Computed values

With HSE06, we obtain for a Sn-for-P substitution (Sn(P)) in cubic BP (q = -1) a distance from Sn to B (the 4 nearest B) of 2.16 Å and a stretching force constant between Sn and B (the 4 nearest B) of 11.4 eV/Å².